{"formula": "α-cristobalite SiO2(101) with 4.9 NH2 per nm²", "case": "etch step (*O)3SiF + HF(g) + H2O(g) → (*O)2SiF2 + *OH + H2O(g) (HF breaking the Si-O back bond, with H2O as the proton's relay), 1.63 nm² surface cell", "xc": "r2SCAN+rVV10", "remark": "the surface is metastable, as it has a lower form", "equilibrium length of the product's new Si-F bond [Å]": 1.57, "equilibrium length of the product's new O-H bond [Å]": 0.97}
{"formula": "Si(110), with one H on each top Si atom", "case": "etch step (*Si)(*SiH)2SiCl + HF(g) → (*Si)(*SiH)SiClF + *SiH2 (HF breaking the Si-Si chain bond), 1.25 nm² cell", "xc": "r2SCAN+rVV10", "equilibrium length of the product's new Si-F bond [Å]": 1.63, "equilibrium length of the product's new Si-H bond [Å]": 1.51}
{"formula": "amorphous Si2N2O with 1.7 NH2, 3.4 OH and 3.4 NH per nm²", "case": "etch step (*NH)2(*O)Si(OH) + HF(g) + H2O(g) → (*NH)2SiF(OH) + *OH + H2O(g) (HF breaking the Si-O back bond, with H2O as the proton's relay), at the Si that starts bonded to O at 1.62, O at 1.66, N at 1.70 and N at 1.73 Å, whose 1.66 Å bond breaks, 1.18 nm² cell", "xc": "r2SCAN+rVV10", "remark": "its edge-sharing tetrahedra may be unusually reactive; one patch of a glass that a learned potential made; one site of one small amorphous model; the surface is metastable, as it has a lower form", "equilibrium length of the product's new Si-F bond [Å]": 1.59, "equilibrium length of the product's new O-H bond [Å]": 0.99}